Simulation summary

* monoclinic Ni3Fe2O6 (space group C2/m, #12): r²SCAN+U maximum local magnetic moment 3.96 μ_B, magnetisation μ_0M 0.00 T, ferromagnetic stabilization energy relative to the lowest competing magnetic order -114 meV per magnetic atom
* rhombohedral Co4Pd (space group R-3m, #166): r²SCAN+rVV10 maximum local magnetic moment 2.02 μ_B, magnetisation μ_0M 1.54 T, magnitude of the spin polarisation of the Fermi-level density of states 64 %, ferromagnetic stabilization energy relative to the lowest competing magnetic order 20 meV per magnetic atom
* NiSi2Se5F (space group C2/m): r²SCAN+rVV10 maximum local magnetic moment 0.72 μ_B, magnetisation μ_0M 0.00 T, magnitude of the spin polarisation of the Fermi-level density of states 0.00 %
* triclinic K5Ti6Te12 (space group P1, #1): r²SCAN+rVV10 (remark: the magnetic order is undecided) maximum local magnetic moment 0.90 μ_B, magnetisation μ_0M 0.07 T
* Fe2ScSbS5 (space group P21/m): r²SCAN+rVV10 maximum local magnetic moment 3.33 μ_B, magnetisation μ_0M 0.00 T, magnitude of the spin polarisation of the Fermi-level density of states 0.00 %
* trigonal LiMg2Fe3Te6 (space group P-31m, #162): r2SCAN maximum local magnetic moment 3.45 μ_B, magnetisation μ_0M 0.00 T, magnitude of the spin polarisation of the Fermi-level density of states 0.00 %, ferromagnetic stabilization energy relative to the lowest competing magnetic order -61 meV per magnetic atom
* monoclinic Bi2FePdO6 (space group Pc, #7): r²SCAN+U+rVV10 maximum local magnetic moment 3.84 μ_B, magnetisation μ_0M 0.00 T, ferromagnetic stabilization energy relative to the lowest competing magnetic order -62.6 meV per magnetic atom
* γ′-tetranickel nitride: r2SCAN (remark: the magnetic order is undecided) maximum local magnetic moment 1.00 μ_B, magnetisation μ_0M 0.19 T, magnitude of the spin polarisation of the Fermi-level density of states 42 %, ferromagnetic stabilization energy relative to the lowest competing magnetic order -21 meV per magnetic atom